Compound & Space group & System & Functional & Result \\
\hline
CsRbLi$_{2}$Cd$_{2}$Te$_{4}$ & C222, no. 21 & - & MACE-MPA-0 (machine-learned potential) & G$_{H}$ 8.40 GPa; aggregate Young's modulus Y (VRH) 21.44 GPa; ν$_{VRH}$ 0.276; polycrystalline longitudinal sound velocity 2.433 km s⁻¹; transverse elastic wave velocity in the polycrystal 1.354 km s⁻¹; elastic-constant Debye temperature T$_{D}$ 137.2 K \\
ordered Sn$_{0.4}$Si$_{0.2}$Ge$_{0.4}$ & R3m, no. 160 & - & PET-OMat-S (machine-learned potential) & E$_{f}$ 0.11 eV/atom \\
CaIrSiSn & Cmc21 & at 2 GPa & PBEsol & volume per atom 19.3 Å³ per atom \\
Ga$_{3}$In$_{3}$P$_{2}$Sb$_{4}$ & Cm, no. 8 & -3% biaxial strain in the (001) plane & PBEsol & strain energy 18.82 meV per atom; average in-plane stress (σ$_{xx}$ + σ$_{yy}$)/2 (tensile > 0) -3.613 GPa \\
ordered Hg$_{0.25}$Cd$_{0.75}$S & R3m, no. 160 & - & PBEsol & volume per atom 25.0 Å³ per atom \\
La$_{2}$AsPO$_{8}$ & I$\bar{4}$, no. 82 & -1% uniaxial strain along [100] & HSE06 & lattice constant c 11.89 Å; crystallographic density D$_{x}$ 5.533 g/cc; nearest-neighbor distance averaged over all atoms 1.761 Å; shortest P–neighbor distance in the first coordination shell 1.546 Å; maximum first-shell bond length around phosphorus 1.546 Å; average Poisson strain 0.403 % \\
CsNa2PO4 & I-42m & on the lattice of CsNa2VO4 & PBEsol & nearest-neighbor distance averaged over all atoms 1.967 Å; mean distance between the phosphorus site and the 4 closest atoms 1.568 Å \\
BaTa4S6 & P4/mmm & - & WC & E$_{f}$ -1.16 eV/atom \\